{"formula": "single gas-phase pair of neutral Zn and Bi atoms", "case": "zero of energy at infinitely separated atoms, lowest electronic state obtained", "xc": "scalar-relativistic MP2", "remark": "not checked against measurements; lacks spin-orbit coupling, which matters here", "interatomic potential energy U(r) at r = 1.8 Å [eV]": 5.955, "interatomic potential energy U(r) at r = 2 Å [eV]": 2.380, "interatomic potential energy U(r) at r = 2.2 Å [eV]": 1.012, "interatomic potential energy U(r) at r = 2.4 Å [eV]": 0.405, "interatomic potential energy U(r) at r = 2.6 Å [eV]": 0.081, "interatomic potential energy U(r) at r = 2.8 Å [eV]": -0.017}
{"formula": "reaction MoH2Cp2* + H* → MoHCp2* + H2* on Mo(110)", "xc": "optB88-vdW//rev-vdW-DF2", "remark": "this method puts whole depositions too far uphill", "reaction energy E_rxn, non-interacting separate adsorbates [eV]": -0.78}
{"formula": "single gas-phase pair of neutral S and Lu atoms", "case": "lowest state found, head-on (180° c.m. scattering), c.m. energies", "xc": "scalar-relativistic MP2", "remark": "not checked against measurements; less sure, as one determinant describes the pair poorly", "r_min at 100 eV [angstrom]": 1.039}
{"formula": "C", "sg": "Fd-3m", "case": "substitutional Ru (RuC), total spin moment of 0 μB in the 0 charge state and 1 μB in the -1 charge state", "xc": "r²SCAN", "remark": "one charge would lose its carrier to a band; this method missed its lab check", "acceptor level (0/−1) above E_v [eV]": 4.39, "acceptor level (0/−1) below E_c [eV]": -0.03}
{"formula": "decomposition of adsorbed cyclic CH(SiCl3)CHCHCHCH to adsorbed cyclopentadienyl and adsorbed SiCl3 on the silicon-terminated (011) surface of RhSi in the MnP structure (axes ordered b < a < c)", "xc": "r²SCAN+rVV10//rev-vdW-DF2", "remark": "not checked against measurements", "reaction energy E_rxn, non-interacting separate adsorbates [eV]": -0.27}
{"formula": "isolated F adatom on Pd(111)", "xc": "transition-state theory on RPBE with PBEsol's prefactor", "remark": "the same calculation in r2SCAN+rVV10 missed its lab check on barriers; the slab's magnetism may be an artefact", "site-to-site jump frequency per path along the easiest direction at 25 °C [s⁻¹]": 5.5e+10, "site-to-site jump frequency per path along the easiest direction at 100 °C [s⁻¹]": 1.5e+11}
{"formula": "aqueous-phase reaction between HF and TiF3(NH2) forming NH3 and TiF4", "case": "1 M undissociated species in pure water, implicit solvent only", "xc": "ωB97M-V/SMD//B3LYP-D4", "remark": "checked against only a few measurements; the continuum hydrates HF too weakly", "ΔG_rxn at 25 °C [kJ mol⁻¹]": -78.9, "electronic energy of reaction [kJ mol⁻¹]": -84.2}
{"formula": "α-cristobalite SiO2(101) with 4.9 single silanols per nm²", "case": "Al atom (in AlCl2; bonded to 2 Cl, and to 2 O of the surface) of the adsorbed product of the step O-H* + AlCl3 → O-AlCl2* + HCl, coverage 0.61 per nm²", "xc": "r²SCAN+rVV10", "remark": "the product may have lower forms", "internuclear distance of the aluminum-chlorine bond [angstrom]": 2.12, "shortest Al(adsorbate)–O(surface) bond length [angstrom]": 1.71, "Al-O bond length to surface (max) [angstrom]": 1.91, "z coordinate relative to the highest non-hydrogen atom of the slab without adsorbate [angstrom]": 0.8}
{"formula": "Si0.5Ge0.5(100) 2×1 with a single H bonded to each dimer atom", "case": "etch step (*Ge)(*GeH)(*Si)SiF + HF(g) → (*Ge)(*Si)SiF2 + *GeH2 (HF breaking the Si-Ge dimer bond), initial bond lengths at one Si site: Si–F 1.61 Å, Si–Si 2.36 Å, Si–Ge 2.39 and 2.45 Å, cell area 1.22 nm²", "xc": "r²SCAN+rVV10", "remark": "one random arrangement of the alloy", "ΔZPE of activation from the adsorbed state [eV]": -0.08, "zero-point vibrational energy correction to the TS energy, with separated reactants as the zero of energy [eV]": -0.01, "zero-point energy change upon adsorption prior to reaction [eV]": 0.07, "zero-point vibrational energy correction to the reaction energy, separated reactants to product [eV]": 0.03}
{"formula": "reaction Al(Me-amd)* → Al* + Me-amd* on Al-terminated RuAl(100)", "case": "Me-amd: N,N'-dimethylacetamidinate", "xc": "harmonic transition-state theory on optB88-vdW//rev-vdW-DF2", "remark": "the same calculation in rev-vdW-DF2 missed its lab check on barriers", "log10(k_1/s⁻¹), forward step, T = 200 °C": 10.5, "log10(k_1/s⁻¹), forward step, T = 300 °C": 11.1, "log10(k_1/s⁻¹), forward step, T = 400 °C": 11.6, "log10 of the backward rate constant in site⁻¹ s⁻¹ at 300 °C and unit coverages": 9.4}
{"formula": "single gas-phase pair of neutral Mn and Hg atoms", "case": "lowest-lying state found, taken as positive with the positive pole at Hg", "xc": "scalar-relativistic r²SCAN", "net electric dipole at a pair distance of 0.7 Å [D]": 0.86, "net electric dipole at a pair distance of 0.8 Å [D]": 1.34, "net electric dipole at a pair distance of 0.9 Å [D]": 1.68, "net electric dipole at a pair distance of 1 Å [D]": 1.72, "net electric dipole at a pair distance of 1.1 Å [D]": 1.28, "net electric dipole at a pair distance of 1.2 Å [D]": -0.49}
{"formula": "amorphous InGaZnO4 of low density (5.53 g/cm³)", "case": "O atom (bonded to 1 In and 3 Ga at 1.87 to 2.31 Å), defect-free, quenched sample 7", "xc": "r²SCAN", "remark": "such values missed their lab check; a learned potential made the glass", "¹⁷O QCC (C_Q) [MHz]": 3.85, "electric field gradient asymmetry parameter": 0.65}
{"formula": "a single Hf adatom on Ru(0001)", "xc": "r²SCAN+rVV10", "remark": "this method missed its lab check on barriers; the program warned about an electronic state", "lowest hopping diffusion barrier [eV]": 0.402}
{"formula": "amorphous In-Ga-Zn-O (In:Ga:Zn = 5:1:6)", "case": "O atom (neighbours In at 2.12 Å (which has 4 O), In at 2.19 Å (5 O), In at 2.26 Å (4 O), In at 2.46 Å (5 O); 2.33 Å from the defect) at an O vacancy (charge 0; the missing O was bonded to 4 In; nearest metals In at 1.5 Å, In at 2.1 Å, In at 2.2 Å, In at 2.6 Å and Zn at 3.7 Å)", "xc": "LAK with a full core hole on r²SCAN geometries", "remark": "such values missed their lab check; a learned potential made the glass", "oxygen K-edge absorption threshold shift ΔE relative to the same atom in the absence of the defect [eV]": -0.32, "O K-edge absorption centroid shift relative to the same atom without the defect [eV]": -0.01}
{"formula": "gas-phase dissociation NMe2Pr⁺ → CH2NMe2 + C2H5⁺", "case": "parent molecule: N,N-dimethylpropylamine", "xc": "ωB97M-V//ωB97X-D3(BJ)", "remark": "not checked against measurements", "energy of dissociation at 0 K [eV]": 3.79}
{"formula": "Ti-site-substituted CaTiO3 in the perovskite structure (6 Hf per 8 f.u.)", "case": "single SQS cell clamped at its stress-free shape and volume, P1 space group, pseudocubic setting with a ≤ b ≤ c, one domain, T = 0 K", "xc": "r²SCAN+rVV10 with PBEsol's Born charges and ε∞", "remark": "this method missed its lab check; the cell is polar, so this may be a frozen ferroelectric's response; r2SCAN+rVV10 overestimates undoped CaTiO3's permittivity", "minimum eigenvalue of the total (electronic + ionic) dielectric tensor": 24.3, "intermediate principal static dielectric constant": 33.5, "largest principal zero-frequency dielectric constant": 48.2}
{"formula": "aqueous conversion of [Cr(C4H4O6)(H2O)4]⁺ (octahedral, quartet, ligand bound by 1 alcohol O and 1 carboxyl O, protonated at alcohol O and carboxyl O) to [Cr(C4H4O6)(H2O)3]⁺ (octahedral, quartet, ligand bound by 1 alcohol OH and 2 carboxyl O, protonated at alcohol O and coordinated alcohol O)", "case": "balanced by liquid water; ligand, in any protonation state: L-tartrate", "xc": "r²SCAN-D4/SMD//B3LYP-D4 with no outer waters", "remark": "not checked against measurements", "change in standard Gibbs free energy at 25 °C [kJ mol⁻¹]": 9.1}
{"formula": "NbOI2-type NbOCl2 monolayer", "case": "at -2% strain along the halogen-bridged axis with the other axis held, in a form with no polar shift, on the polar form's lattice", "xc": "HSE06 on r²SCAN+rVV10 geometries", "remark": "not checked against measurements", "total energy minus that of the polar form [meV per 8-atom cell]": 79.53}
{"formula": "intermediate in the gas-phase ligand-exchange reaction HfCl4 + Al(CH3)3 → Hf(CH3)Cl3 + Al(CH3)2Cl", "case": "singlet, both breaking and forming bonds present", "xc": "PW6B95-D3(BJ)//ωB97X-D3(BJ)", "remark": "not checked against measurements", "H_rel (298 K, separated reactants as zero) [kJ mol⁻¹]": -80.5}
{"formula": "rock salt AlN with compensating vacancies on 4.17% of the cation sites and compensating vacancies on 4.17% of the N sites", "case": "Al46N46 supercell, cell shape and volume relaxed to zero stress", "xc": "r²SCAN+rVV10", "effective CN of Al": 5.6, "average bond length of Al [angstrom]": 2.003, "effective CN of N": 5.6, "average bond length of N [angstrom]": 2.004}
{"formula": "amorphous Ta2O5 film surface with an areal OH density of 4.7/nm²", "case": "reaction O-H* + Mo(NtBu)2(NMe2)2 → O-Mo(NtBu)2(NMe2)* + HNMe2 (Mo(NtBu)2(NMe2)2 = bis(tert-butylimido)bis(dimethylamido)molybdenum), cell footprint 1.27 nm², gas pressure set to 10 Pa", "xc": "transition-state theory on optB88-vdW//r²SCAN+rVV10", "remark": "not checked against measurements; a lower, reacted state exists; an upper limit; one patch of a glass that a learned potential made; the slab has a lower form", "Arrhenius activation energy for product desorption into the gas phase at 250 °C [eV]": 0.91, "log10 of the desorption rate constant of the gaseous product in s⁻¹ at 250 °C": 9.6}
{"formula": "(Sc, Ta) co-doped monoclinic ZrO2 (P21/c) with 6.25% Sc and 6.25% Ta on the cation sites", "case": "zero pressure, one Zr28Sc2Ta2O64 SQS", "xc": "GGA-PBEsol", "mean static dielectric constant at fixed strain": 20.9, "lowest eigenvalue of the clamped static dielectric tensor": 17.0, "middle principal static relative permittivity at fixed strain": 21.9, "maximum principal static dielectric constant, strain-clamped": 23.9}
{"formula": "clean Rh(111) surface", "case": "C atom (bonded to 3 H and Al) of intact adsorbed AlMe2Cl, adsorbate coverage of 1.01 per nm²", "xc": "r²SCAN on r²SCAN+rVV10 geometries", "remark": "partly dissociated, with a bond stretched by over 18%; at best metastable, as a reacted form is lower", "atoms-in-molecules (AIM) charge on C in the ground state [e]": -0.71, "Bader atomic charge q(C) in the core-hole final state, hole charge counted [e]": -1.36, "adsorbate's uptake of Bader electrons in response to core ionisation (overstates the charge transfer)": 0.50}
{"formula": "AlAs", "sg": "F-43m", "case": "sheared along [1-10] on (111), cell otherwise free to relax", "xc": "r²SCAN", "strain normal to the shear plane at 21% shear strain [%]": 0.0, "strain normal to the shear plane at 24.5% shear strain [%]": -0.2, "strain normal to the shear plane at 28% shear strain [%]": -0.5, "strain normal to the shear plane at 31.5% shear strain [%]": -0.9, "strain normal to the shear plane at 35% shear strain [%]": -1.3, "strain normal to the shear plane at 38.5% shear strain [%]": -1.8}
{"formula": "isolated Ru adatom on Cu(100) with 25% Al in the top layer", "xc": "r²SCAN+rVV10", "remark": "this method missed its lab check on metal adatoms; the added element's arrangement is assumed", "ΔE_ads from the free atom (negative = exothermic) [eV]": -4.222}
{"formula": "aqueous conversion of [TiCl(OH)4]⁻ (trigonal bipyramidal, singlet) to [TiOCl(OH)2]⁻ (tetrahedral, singlet)", "case": "equation balanced using liquid H2O", "xc": "r²SCAN-D4/SMD//B3LYP-D4 with no outer waters", "remark": "not checked against measurements", "change in standard Gibbs free energy at 25 °C [kJ mol⁻¹]": 1.1}
{"formula": "Ni single atom + V_S(top) in free-standing 1T-PtS2 monolayer", "xc": "r²SCAN+rVV10", "remark": "this method missed its lab check", "depth of the deepest binding site below the free-atom energy (positive if bound) [eV]": 4.56, "E_TS (through-sheet penetration, free atom = 0) [eV]": -2.24, "adsorption energy at the most stable site relative to bulk Ni, negative if more stable than the bulk [eV]": 0.28, "transition-state energy for passing through the sheet, relative to bulk Ni [eV]": 2.61, "energy relative to an adatom on the pristine sheet at its deepest site [eV]": -1.64, "transition-state energy for passing through the sheet, relative to an adatom on the pristine sheet [eV]": 0.68}
{"formula": "interstitial O atom in the vicinity of the a-SiO2/a-InGaZnO4 interface", "case": "host a-InGaZnO4, depth from interface 2: 1.1 Å, bonded neighbors: 3 In at q = +2, 1 Ga and 2 Zn at q = -2", "xc": "r²SCAN", "remark": "one site in one model; the defect moves or rebonds away from this site; not converged with the cell's size; the same calculation in HSE06 missed its lab check", "effective correlation energy U_eff at charge state -1 [eV]": -0.17}
{"formula": "amorphous Si3N4 surface with 4.3 NH2 nm⁻² and 4.3 NH nm⁻²", "case": "reaction MoO2Br2 → MoO2Br2* (in which the surface's Si-N bond parts) at a full inhibitor layer of acetylacetone (enol) (bound by Hacac + NH2* → C5H7O2* + NH3; 3.4 per nm²), less one molecule per cell,, cell footprint 1.16 nm², gas pressure set to 10 Pa", "xc": "transition-state theory on HSE06-D3(BJ)//r²SCAN+rVV10", "remark": "not checked against measurements; an unconfirmed saddle; its edge-sharing tetrahedra may be unusually reactive; one patch of a glass that a learned potential made; the slab has a lower form; with estimated vibrations", "log10 of net reaction events per site per second at 250 °C, disregarding competing reactions": -9.7, "log10 of net reaction events per site per second at 400 °C, disregarding competing reactions": -7.6, "log10 of net reaction events per site per second at 550 °C, disregarding competing reactions": -6.6}
{"formula": "the gas-phase ligand exchange Nb(CH3)3Cl2 + AlH3 → NbH(CH3)2Cl2 + AlH2(CH3)", "xc": "ωB97X-D3(BJ)", "Nb–C interatomic distance for the bond that reacts in the first reactant [angstrom]": 2.13, "Nb-C Mayer BO (reacting bond, reactant 1)": 1.13, "net charge on the Nb atom in reactant 1 by Hirshfeld partitioning [e]": 0.79, "length of the reacting Al–H bond in the second reactant [angstrom]": 1.59, "Mayer bond order (MBO) of the reactive Al–H bond in the second reactant": 0.95, "q_Hirshfeld(Al) in reactant 2 [e]": 0.49}
{"formula": "reaction Ti(N(CH3)2)4(g) + 13 AlH(CH3)2(g) → Al3Ti(s) + 4 Al(N(CH3)2)(CH3)2(g) + 6 Al(CH3)3(g) + 13/2 H2(g)", "xc": "RPBE//rev-vdW-DF2", "remark": "this method missed its lab check, putting depositions too far uphill", "ΔE_el for the reaction [eV]": -6.68, "Gibbs free energy of reaction at 200 °C and 1 bar partial pressure of each gas [eV]": -6.36, "Gibbs free energy of reaction at 300 °C and 1 bar partial pressure of each gas [eV]": -6.37, "Gibbs free energy of reaction at 400 °C and 1 bar partial pressure of each gas [eV]": -6.38}
{"formula": "wurtzite ZnO with Mg on 50% of the cation sites", "case": "(0001) film at -1% biaxial strain, one quasi-random Zn24Mg24O48 cell", "xc": "r²SCAN+rVV10", "remark": "not checked against measurements", "a lattice parameter [angstrom]": 3.215, "cell parameter c [angstrom]": 5.191}